| formula | case | functional | remark | ¹⁷O QCC (C_Q) [MHz] | asymmetry ηQ of the quadrupole coupling tensor |
|---|---|---|---|---|---|
| amorphous InGaZnO4 of low density (5.24 g/cm³) | O atom (bonded to 1 Ga and 2 Zn; 2.96 Å from the defect) at an O vacancy holding two H (charge +2; as one H on metal and a hydroxyl; the missing O was bonded to 2 Ga and 1 Zn; nearest metals Ga at 1.8 Å, Zn at 2.0 Å, Ga at 2.7 Å, Zn at 3.1 Å and Zn at 3.6 Å) | DFT-r2SCAN | such values missed their lab check; a learned potential made the glass; the sign means little, as η is near 1 | -4.58 | 0.96 |